Simulation summary

formula	space group	case	theory	remark	result
hexagonal GeMn3	P63/mmc	(0001) facet, film 8.2 angstroms in thickness	r²SCAN	-	density of states within about 0.2 eV of the Fermi level 0.726 states/eV per atom; spin polarisation near the Fermi level -7.80 %; largest spin moment on one atom 3.036 μB
La5RuTe4	-	(001)-oriented film, film thickness ~10 Å, plane indexed on the ordered lattice, Ir replacing the outermost Ru atoms	GGA-PBEsol	-	density of states within about 0.2 eV of the Fermi level 0.885 states/eV per atom
BaCoSi2	-	(100)-oriented film, film thickness ~10 Å, plane indexed on the ordered lattice, La replacing the outermost Ba atoms	GGA-PBEsol	-	density of states within about 0.2 eV of the Fermi level 0.860 states/eV per atom
orthorhombic Ba2PdSr	Immm	-	rev-vdW-DF2	-	density of states within about 0.2 eV of the Fermi level 0.574 states/eV per atom
C54 TiSi2	Fddd	(110) surface, 6.2 Å film	r²SCAN	-	density of states within about 0.2 eV of the Fermi level 0.433 states/eV per atom
rhombohedral MoPd2	R-3m	-	HSE	-	density of states within about 0.2 eV of the Fermi level 0.809 states/eV per atom; mean Fermi velocity 5.332 10⁵ m/s
hexagonal B2Ta	-	(10-11) facet, film 16.6 angstroms in thickness	r²SCAN+SOC	-	density of states within about 0.2 eV of the Fermi level 0.250 states/eV per atom
monoclinic InNTi3	C2/m	-	vdW-DF-cx	-	density of states within about 0.2 eV of the Fermi level 0.671 states/eV per atom
monoclinic NdP5	P21/m	(001) facet, film 5.2 angstroms in thickness	PBEsol+SOC	doubtful: the result may owe much to the strain of another method's geometry	density of states within about 0.2 eV of the Fermi level 0.585 states/eV per atom
orthorhombic Ag4AuIn	Cmmm	(100) facet, film 8.2 angstroms in thickness	r²SCAN	doubtful	density of states within about 0.2 eV of the Fermi level 0.303 states/eV per atom
rhombohedral Ni4Sn2YZn	R-3m	-	DFT-LDA	-	density of states within about 0.2 eV of the Fermi level 0.585 states/eV per atom
tetragonal BaCu2P2	I4/mmm	(101) facet, film 11.3 angstroms in thickness	vdW-DF2	-	density of states within about 0.2 eV of the Fermi level 0.570 states/eV per atom